First-principles data

## gas-phase dissociation CuCl(SMe2)⁻ (rearranged) → CuCl⁻ + Me2S
ωB97M-V//ωB97X-D3(BJ) results
remark: not checked against measurements; the double hybrid and the other functionals disagree
ΔE_diss(0 K): 1.49 eV

## indium zinc oxide (amorphous, 1 In per 3 Zn), Zn atom (neighbours O at 1.91, 1.94 and 2.05 Å; nearest metal Zn at 2.74 Å; 3.91 Å from the defect) at interstitial H (charge +1; as a hydroxyl; nearest metals Zn at 2.3 Å, Zn at 2.4 Å, Zn at 2.5 Å, Zn at 2.6 Å and Zn at 2.7 Å)
HSE06 on r2SCAN geometries results
remark: such values missed their lab check; a learned potential made the glass
⁶⁷Zn C_Q: 40.2 MHz
quadrupolar asymmetry parameter ηQ: 0.74

## reaction Al(N(CH3)2)2* → Al(N(CH3)2)* + N(CH3)2* on Al-terminated θ-CuAl2(001) precovered with 13.7 O per nm², simulation cell of 1.46 nm² in the surface plane
harmonic transition-state theory on r2SCAN+rVV10//rev-vdW-DF2 results
remark: the same calculation in rev-vdW-DF2 missed its lab check on clean surfaces' barriers; the surface itself rearranges; the layer rearranges into a lower form than its reference; the layer has a lower arrangement that the search missed; the saddle has no imaginary mode on a rigid slab; may include a further rebuilding of the surface; may be too fast, as any rise to the separated fragments isn't counted
log10 of the reverse reaction rate per site in s⁻¹ at unit coverages and 300 °C: 7.9

## the reaction CHCC* → CH* + C2* on Si-terminated tetragonal MoSi2(112)
harmonic transition-state theory on rev-vdW-DF2 results
remark: this method missed its lab check on barriers; the surface itself rearranges; a much lower path may exist
log10 k_fwd (s⁻¹) at 200 °C: -8.8
log10 k_fwd (s⁻¹) at 300 °C: -5.0
log10 k_fwd (s⁻¹) at 400 °C: -2.3
log10 of the reverse reaction rate per site in s⁻¹ at unit coverages and 300 °C: 2.0

## cubic cerium(IV) oxide, Cu at an interstitial site
DFT-HSE06 results
remark: a lower state may be missing; this method missed its lab check on levels
no-phonon line energy for electron trapping by the defect in charge state +2: 1.90 eV
lattice reorganization energy λ (e⁻ capture, initial q = +2): 1.15 eV
mean phonon energy ħω for electron capture at q = +2: 43 meV
Huang–Rhys factor (lower bound) for electron capture in the +2 charge state: 26.4
classical electron capture barrier ΔEb (initial charge +2): 0.12 eV
Eem (radiative e⁻ capture, initial charge +2): 0.75 eV

## gaseous IrF4
ωB97M-V//PBE0-D3(BJ) results
ground-state multiplicity: 4

## Si3≡C• dangling bond near the SiO₂/4H-SiC polar-face interfaces, model 2, 0.8 Å into the 4H-SiC from interface 2, the C face, (000-1), of 4H-SiC against SiO2, total charge 0, reaction: C• + H2 → C-H + H
r2SCAN+rVV10 + transition-state theory with a kT/h prefactor results
remark: one path at one site in one model; the same calculation in HSE06 missed its lab check
log10 of the ZPE-corrected forward rate constant in s⁻¹ at 125 °C: 8.8
log10 of the ZPE-corrected forward rate constant in s⁻¹ at 400 °C: 10.7
log10(k_rev/s⁻¹) with zero-point energy correction at 125 °C: 9.4
log10(k_rev/s⁻¹) with zero-point energy correction at 400 °C: 11.0

## single W adatom on Si(100)-(2×1), with one OH and one H on each dimer, and every OH on the same side of the row, any adsorbate–surface reaction included
DFT-PBEsol results
remark: the same calculation in r2SCAN+rVV10 missed its lab check; an atom lies within the surface; it reacts with the surface, and a lower structure may well be missing
energy gain on adsorption of an isolated atom, E(slab) + E(free atom) − E(adatom/slab): 5.71 eV

## supported Ag_4 cluster on bare InP(110), most stable structure that is 3D or stands on the surface
r2SCAN+rVV10 results
remark: an atom lies within the surface
r_min(Ag-Ag) within the cluster: 2.77 Å
nearest-neighbor distance to a surface P atom: 2.50 Å
overall charge state of the cluster from Bader charge analysis: 0.21 e
Hirshfeld-partitioned net spin moment on the supported cluster: 0.0 μ_B
cluster adhesion energy referenced to the unrelaxed gas-phase cluster in its supported shape (positive means bound): 6.99 eV

## a-InGaZnO₄ obtained at a quenching rate of 3 K ps⁻¹, O atom (neighbours Ga at 2.04 Å (which has 5 O), In at 2.09 Å (5 O), In at 2.19 Å (6 O), In at 2.32 Å (4 O); 2.78 Å from the defect) at an O vacancy (charge +1; the missing O was bonded to 1 In, 1 Ga and 1 Zn; nearest metals In at 2.0 Å, Zn at 2.0 Å, Ga at 2.6 Å, Ga at 3.2 Å and In at 3.8 Å)
DFT-r2SCAN results
remark: not checked against measurements; a learned potential made the glass; it may ionize in a larger cell; this form is never the stable one in HSE06
isotropic hyperfine interaction constant of the ¹⁷O nucleus: -57.5 MHz
principal ¹⁷O hyperfine coupling constant of smallest magnitude: -51.9 MHz
¹⁷O hyperfine principal value (intermediate in magnitude): -51.9 MHz
oxygen-17 principal hyperfine parameter A of largest magnitude: -68.6 MHz

## aqueous half-reaction [RuO3(OH)(H2O)] + H⁺ + e⁻ ⇌ [RuO(OH)4]
r2SCAN-D4/SMD//B3LYP-D4 with 12 explicit outer waters results
remark: the method's mean absolute error on like measurements is 0.30 V; spin-contaminated; a structure keeps a stray imaginary mode
standard reduction potential on the SHE scale: 1.23 V

## 2H-calcium digermanide, relaxed using the r2SCAN functional
DFT-HSE06 results
Sharvin conductance per unit area through the (0001) plane: 0.0571 ×10¹⁵ S/m²
Sharvin conductance per unit area through the (10-10) plane: 0.0665 ×10¹⁵ S/m²
Sharvin conductance per unit area through the (11-20) plane: 0.0661 ×10¹⁵ S/m²
Sharvin conductance per unit area through the (10-11) plane: 0.0669 ×10¹⁵ S/m²

## clean (010) face of orthorhombic NiSi (Pnma, shortest axis b), surface Si atom (bonded to 4 Ni and Si, and to Zn of the adsorbate; 0.2 Å above the adsorbate-free surface's top heavy atom; one of 2 alike) beside reacted ZnEt2 (split into C2H5Zn (on Ni and Si) and C2H5 (on Si)), adsorbed at an areal density of 0.44/nm²
RPBE ΔSCF on r2SCAN+rVV10 geometries results
remark: its lab check passed, but had no case like this; the thin slab distorts; the surface is metastable, as it has a lower form; other products may be lower
binding energy of the Si 2p3/2 photoemission line (zero at the Fermi level, calibrated using one measured line): 98.97 eV
XPS chemical shift of Si 2p3/2 from the substrate component: -0.70 eV

## Si(nPr)Cl3 adsorbed on Ru(0001), with a full layer of H in fcc hollows, molecularly adsorbed at 0.99 per nm²
vdW-DF2 results
remark: not checked against measurements
Ead (negative values indicate attraction to the surface): -0.53 eV

## regular Si-Si bond with added 2 F near the interface of SiO2 on Si(001) (model 2), depth in Si = 1.9 Å, relative to interface 1
DFT-r2SCAN results
remark: one site in one model; the defect moves or rebonds away from this site; not checked against measurements
total binding energy with respect to 2 isolated F atoms (positive = stable), with the charge state held at +1: 8.27 eV

## bare Cu(111) surface versus the β-Si₃N₄(0001) surface with 6.0 OH per nm² and 6.0 NH per nm², initial uptake of HfCl4 after the inhibitor acetylacetone (enol) (100 Pa; a layer with a one-molecule gap in each cell wherever it stays), precursor partial pressure 10 Pa
transition-state theory on r2SCAN+rVV10 (no better than guessing on published processes) results
remark: this method missed its lab check on sticking probabilities; first steps on ideal surfaces, not a film's selectivity; the limits are for a further step that takes 1 s or no time; the slab has a lower form; this approach missed its lab check on selectivity; uptake on Cu(111) may be too high; uptake on hydroxylated Si3N4 may be too low
lower bound on log₁₀(r_Cu(111)/r_Si₃N₄) for hydroxylated Si₃N₄ at 150 °C: 0.0
lower bound on log₁₀(r_Cu(111)/r_Si₃N₄) for hydroxylated Si₃N₄ at 250 °C: 0.0
upper bound of log10 of the Cu(111)-to-hydroxylated-Si₃N₄ uptake-rate ratio at 150 °C: 6.8
upper bound of log10 of the Cu(111)-to-hydroxylated-Si₃N₄ uptake-rate ratio at 250 °C: 6.5

## hydroxylated m-ZrO₂(-111) with 4.5 bridging OH/nm², reaction O-H* + MoO2Cl2 → O-MoO2Cl* + HCl, 1.33 nm² surface unit cell, gas-phase pressure of 10 Pa
transition-state theory on rev-vdW-DF2//r2SCAN+rVV10 results
remark: this method missed its lab check on sticking probabilities; a higher saddle may lie on the way; includes a rearrangement of the surface; the saddle covers only part of the step
Arrhenius activation energy of the reaction from the adsorbed state at 250 °C: 0.51 eV
log k (base 10, k in s⁻¹) for the surface reaction from the adsorbed state at 250 °C: 7.4

## a regular O atom near the interface of amorphous Al2O3 on amorphous InGa3Zn2O8, 1.2 Å into the amorphous Al2O3 from interface 1, total charge +1, reaction: O-H → H on another O, sought towards the channel's middle
HISS results
remark: one path at one site in one model; the reactants have a lower arrangement; the products have a lower arrangement; not checked against measurements
EFS − EIS: -0.56 eV

## 4H-carborundum (P6₃mc, hexagonal), Be–O complex (Be_Si–Oᵢ), 4H polytype, charge -2, Cs symmetry, local vibrational mode: the 3rd highest of 5, mostly of atoms other than the defect's O and Be, in a phonon gap
DFT-r2SCAN results
maximum kinetic energy distribution (KED) fraction among the 3 carbon atoms 1.87 Å from the defect's beryllium: 0.22
fraction of the mode's kinetic energy on a C atom 1.87 Å from the defect's Be atom (2nd largest fraction among 3 such atoms): 0.21
squared amplitude of the normalised mass-weighted eigenvector on a C atom 1.87 Å from the defect Be, 3rd largest of 3 such values: 0.10
fractional contribution of the defect's oxygen atom to the kinetic energy of the mode: 0.03
kinetic energy distribution (KED) fraction for one carbon atom 1.42 Å from the defect's oxygen: 0.03
kinetic energy distribution (KED) fraction for one silicon atom 1.82 Å from the defect's oxygen: 0.03

## a free-standing (001) film of 6 cation layers cut from anatase (I41/amd) TiO2, 2×2 cell, with 2 × (O added as a peroxide) on each face per 57 Å² cell
r2SCAN+rVV10 results
remark: not checked against measurements
surface stress fxx (x along the 7.55 Å cell edge, tensile > 0): -1.21 N/m
diagonal component of the surface stress tensor perpendicular to the 7.55 Å lattice vector (tension taken as positive): 3.18 N/m
magnitude of the surface shear stress along the 7.55 Å cell edge: 0.00 N/m

## Si_3≡Si• centre near the interface of SiO₂ on Si₀.₇₅Ge₀.₂₅(001) strained to Si, 0.8 Å into the Si0.75Ge0.25 from interface 2, total charge 0, reaction: Si• + HCl → Si-Cl + H
RPBE results
remark: one path at one site in one model; the released atom ends up bonded, not free; not checked against measurements
energy of the initial state with respect to the neutral dangling bond plus free HCl: 1.79 eV
transition-state energy, ETS, with the bare neutral dangling bond and HCl in the gas phase as the energy zero: 2.05 eV
EFS relative to neutral DB + HCl(g): 1.11 eV
reaction energy for infinitely separated reactants and products: 1.78 eV

## nickel disilicide (NiSi₂) (Fm-3m, cubic), B at an interstitial site
LAK + defect scattering theory results
remark: not checked against measurements; the real crystal may never be dilute in its defects
dρ_0/dc (c → 0): 9.45 μΩ cm per at.%

## α-quartz silicon dioxide, Mg–S complex (Mg_Si–S_O), in the q = -2 charge state
DFT-r2SCAN results
mean Bader charge on 2 O atoms at 2.4 Å from the defect centre: -1.58 e
atoms-in-molecules (AIM) charge of one oxygen atom 2.6 Å from the defect's center: -1.59 e
atoms-in-molecules (AIM) charge of one silicon atom 2.6 Å from the defect's center: 3.08 e
atoms-in-molecules (AIM) charge of one silicon atom 3.1 Å from the defect's center: 3.20 e
atoms-in-molecules (AIM) charge of one oxygen atom 3.2 Å from the defect's center: -1.62 e
atoms-in-molecules (AIM) charge of one oxygen atom 3.3 Å from the defect's center: -1.62 e

## surface reaction CH₃NH₂_ads → CH₃NH_ads + H_ads on single-crystal Mo(111)
rev-vdW-DF2 results
remark: not checked against measurements
reaction energy with each species adsorbed separately: -0.67 eV